Simulation summary

With DFT (r2SCAN), we obtain for Ir$_2$W (#63) a shear modulus of 205 GPa and a Young's modulus of 520 GPa. With DFT (r2SCAN), we obtain for CrHf4N5 (R-3m) a shear modulus of 167 GPa and a Young's modulus of 415 GPa. With DFT-PBEsol, we obtain for NiNa$_2$H$_4$ (#139) a shear modulus of 27 GPa and a Young's modulus of 67 GPa. With r2SCAN+rVV10, we obtain for 4H-NbSe2 (P-6m2) a shear modulus of 26 GPa and a Young's modulus of 66 GPa. With DFT (r2SCAN), we obtain for GaNi$_3$La$_3$ (#63) a shear modulus of 9 GPa and a Young's modulus of 27 GPa. Calculations on ZnZr$_3$O (#63) with DFT (LDA) yield a shear modulus of 75 GPa and a Young's modulus of 194 GPa. Calculations on RhMg$_8$Cu$_{16}$Ge$_7$Te$_{32}$ (#121) with r2SCAN+rVV10 yield a shear modulus of 18 GPa and a Young's modulus of 49 GPa. With DFT (r2SCAN), we obtain for PtEr$_7$S$_5$ (#63) a shear modulus of 51 GPa and a Young's modulus of 130 GPa. With r2SCAN+rVV10, we obtain for AuCd$_{24}$Hg$_7$Te$_{32}$ (#215) a shear modulus of 11 GPa and a Young's modulus of 30 GPa. Calculations on FeMn$_7$Cu$_8$O$_{16}$ (#2) with r2SCAN+U yield a shear modulus of 46 GPa and a Young's modulus of 124 GPa. With r2SCAN+rVV10, we obtain for Ba$_3$U$_2$O$_{19}$As$_4$ (#15) a shear modulus of 28 GPa and a Young's modulus of 72 GPa. With DFT (r2SCAN), we obtain for Fe$_{15}$CrP$_{64}$ (#5) a shear modulus of 127 GPa and a Young's modulus of 294 GPa. With DFT (r2SCAN), we obtain for BiTi$_2$Zr (#63) a shear modulus of 36 GPa and a Young's modulus of 96 GPa. Calculations on GaIr$_3$Np$_2$ (#194) with DFT (r2SCAN) yield a shear modulus of 70 GPa and a Young's modulus of 186 GPa. Calculations on Hf2Sb3Te (Pnnm) with r2SCAN+rVV10 yield a shear modulus of 45 GPa and a Young's modulus of 116 GPa. With r2SCAN+rVV10, we obtain for HfScSb (#129) a shear modulus of 42 GPa and a Young's modulus of 110 GPa. With DFT (r2SCAN), we obtain for ZrCa$_2$O$_4$ (#55) a shear modulus of 74 GPa and a Young's modulus of 187 GPa. With DFT (r2SCAN), we obtain for Al$_2$FeVHf$_2$ (#38) a shear modulus of 79 GPa and a Young's modulus of 197 GPa. With DFT (r2SCAN), we obtain for Al$_2$YbGe$_2$ (#164) a shear modulus of 44 GPa and a Young's modulus of 109 GPa. Calculations on IrFeLaSi$_2$ (#119) with DFT (r2SCAN) yield a shear modulus of 72 GPa and a Young's modulus of 179 GPa. Calculations on RuGd$_3$O$_7$ (#36) with DFT (r2SCAN) yield a shear modulus of 74 GPa and a Young's modulus of 188 GPa. Calculations on Ba$_2$SbH (#166) with r2SCAN+rVV10 yield a shear modulus of 11 GPa and a Young's modulus of 29 GPa. Calculations on PdGeS (#29) with r2SCAN+rVV10 yield a shear modulus of 65 GPa and a Young's modulus of 167 GPa. With r2SCAN+U+rVV10, we obtain for trigonal GST124 a shear modulus of 24 GPa and a Young's modulus of 59 GPa.